Simulation summary

- Ta5C2N3 (space group R-3m), at 8 GPa: DFT-LDA atomic volume 10.3 Å³/atom
- Fe<sub>7</sub>Ni (space group C2/m, monoclinic), uniaxial strain ∥ [100]: -0.8%: DFT (PBE) lattice parameter a 4.908 Å, lattice parameter b 16.24 Å, c-axis length 2.470 Å, crystallographic density D<sub>x</sub> 8.037 g/cc, mean distance to the closest neighbouring atom 2.448 Å, shortest bond length from Ni to its first coordination sphere 2.454 Å
- In2GaP3 (space group P3m1): DFT (PBEsol) lattice parameter a 4.052 Å, c-axis length 9.960 Å, crystallographic density D<sub>x</sub> 4.599 g/cc, mean distance to the closest neighbouring atom 2.447 Å, shortest bond length from P to its first coordination sphere 2.351 Å, maximum first-shell P–neighbour separation r<sub>max</sub> 2.547 Å
- ZrVC<sub>2</sub> (space group P4/mmm, tetragonal): r2SCAN meta-GGA ΔE<sub>f</sub> -0.59 eV/atom